Calculated properties

We ran hybrid DFT (HSE06) on O$_2$PTi$_3$ (space group P-3m1, No. 164) and found that its density of electronic states g(E) within roughly 0.2 eV on either side of the Fermi level is 0.574 states/eV per atom.
When calcium bismuth oxide (Ca$_5$Bi$_2$O$_2$) (space group P4/mmm, No. 123) ((001) plane strained biaxially by +1.2%) is calculated with GW (G0W0 from HSE06), the calculated bandgap is 2.12 eV.
When a two-dimensional crystal of tungsten molybdenum sulfide (WMo$_2$S$_6$) is calculated with HISS, the calculated E$_g$ (direct) is 2.168 eV.
When intermetallic Pt$_2$Mg$_3$ (space group P-3m1, No. 164) is calculated with AM05, the E$_{form}$ is -0.59 eV per atom.
We ran GFN1-xTB (tight binding) on N$_8$Si$_5$Zr (space group I-4, No. 82) (remark: doubtful) and found that its harmonic mean of the directional hole effective masses is 3.253 m_0.
When Bi$_3$In$_3$SSe$_7$ (space group R3m, No. 160) ((11-20) plane strained biaxially by +0.75%) is calculated with DFT (PBEsol), the V/N is 29.6 A^3/atom.
When Mg3ZnAl2P2N8 (space group P1) is calculated with PET-OMat-S (machine-learned potential), the V/N is 10.9 A^3/atom.
We ran DFT (r2SCAN) on intermetallic ScMnPb (space group P4/nmm, No. 129) and found that its net magnetic moment μ is 1.28 μ_B/atom.
We ran HSE06+D3 on H$_4$O$_2$SSeSi$_2$ (space group Pc, No. 7) and found that its calculated E$_g$ (direct) is 4.474 eV and its harmonic mean of the directional hole effective masses is 2.676 m_0.
We ran vdW-DF2 on scandium zirconium oxide (Sc$_4$ZrO) (space group C2/c, No. 15) (ε_[100] = +4.5%, uniaxial) and found that its density of electronic states g(E) within roughly 0.4 eV on either side of the Fermi level is 1.254 states/eV per atom.
When H$_6$N$_4$NiO$_4$ (space group C2/m, No. 12) (at p = 6 GPa) is calculated with DFT (LDA), the electron band mass is 1.25 m_0.
We ran DFT (PBEsol) on BaPd2 (space group P6/mmm) and found that its bulk modulus B$_0$ is 64 GPa.
We ran MGGAC on Ca$_2$CrIO$_3$ (space group P4/nmm, No. 129) and found that its electron band mass is 2.63 m_0.
We ran hybrid DFT (HSE06) on sodium barium mercury antimonide (NaBaHgSb) (space group F-43m, No. 216) and found that its E$_{form}$ is -0.75 eV per atom.
We ran DFT (r2SCAN) on cobalt nickel germanide (CoNi$_2$Ge) (space group P4/mmm, No. 123) and found that its calculated bandgap is 0.00 eV.
When intermetallic RuCu$_4$Al$_2$ (space group I4mm, No. 107) is calculated with DFT (PBEsol), the theoretical density is 7.593 g/cc, the avg. NN distance r$_{NN}$ is 2.534 Å, the lattice constant a is 2.681 Å, the c-axis length is 24.90 Å and the mean Ru-site bond distance (CN = 12) is 2.632 Å.